Simulation summary

rock-salt PbSe (Fm-3m), +1% biaxial strain in the (110) plane, other dimensions held; rVV10; lowest optical phonon frequency at Γ (imaginary shown as negative) 22.50 1/cm
ordered Sc0.75Al0.25N (Pm-3m, #221), +4.5% biaxial strain in the (001) plane; HSE06; density 3.958 g/cm³; mean NN distance 2.152 Å; d_min(N–first shell) 2.152 Å; largest N–ligand distance in the first coordination shell 2.305 Å; strain component in the direction normal to (001) -2.437 %
IrLiAs2O6 (R3, #146); PBEsol (remark: doubtful: two programs disagree under PBEsol); hole effective mass (harmonic mean over directions) 2.057 m₀
HfRuBr6 (P-31m); HSE06+D3; volume per atom 30.5 Å3/atom
AgZrGe2 (P4/nmm, #129); HSE06; E_form -0.42 eV atom⁻¹
NaSe (Cmce, #64); PBEsol (remark: doubtful); relative permittivity εr (electronic contribution, averaged over directions) 7.145; directionally averaged long-wavelength refractive index 2.673
ordered Sn0.25Ge0.125Si0.625 (P3m1, #156), -0.8% biaxial strain in the (0001) plane; HSE06; volume per atom 23.5 Å3/atom
Ta5As2P3 (P-6m2); N12; E_form -0.98 eV atom⁻¹
Ga2Cu2Ge (P-3m1, #164); r2SCAN; computed energy band gap 0.00 eV
PdPt6Ti (P4/mmm, #123), at 10 GPa; r2SCAN; N(E) within ~0.2 eV of EF 0.825 states/eV per atom
Au3Hf2Mg (P4/mmm, #123); N12; computed energy band gap 0.00 eV
MgSrBaB2S6 (Cm, #8); TASK; computed energy band gap 2.78 eV
SnPb4STe4 (R-3m, #166), +1% biaxial strain in the (10-10) plane; HSE06; lattice parameter a 4.488 Å; unit cell dimension c 55.74 Å; density 7.566 g/cm³; mean NN distance 3.156 Å; d_min(S–first shell) 3.024 Å; largest S–ligand distance in the first coordination shell 3.065 Å
BaMgInSn2 (I-4m2); MS2; volume per atom 29.7 Å3/atom
Pb2GeSi7 (Imm2), on the lattice of Sn2GeSi7; vdW-DF-cx; computed energy band gap 0.00 eV
As3O4I (P4/mmm, #123); LAK (remark: doubtful: it includes the strain energy of another functional's geometry); E_form -0.67 eV atom⁻¹
Ga4As2BiP (I-4, #82), -0.8% biaxial strain in the (110) plane; TPSS (remark: doubtful: the gap is so narrow that the bands may be crossed or inverted); computed min. direct gap 0.081 eV
NiHf5 (P4/mmm, #123), on the lattice of Hf5Pd; PBEsol+DMFT; computed energy band gap 0.00 eV
AlCuNiW (F-43m, #216); r2SCAN; volume per atom 13.0 Å3/atom
NbSi4C5 (I-4, #82); HSE06; computed energy band gap 0.00 eV
CoPtHf4 (P4/mmm, #123); PBEsol; volume per atom 18.0 Å3/atom
ordered PbCdS0.5Se1.5 (R3m, #160), on the lattice of Sn2Cd2SSe3; HSE06; computed min. direct gap 1.142 eV
Co2HfGa (P4/mmm), -1.5% biaxial strain in the (001) plane; PBEsol; lowest optical phonon frequency at Γ (imaginary shown as negative) 112.0 1/cm
MoCd3N4 (Pmn21, #31); PET-OMat-S (machine-learned potential); E_form 0.03 eV atom⁻¹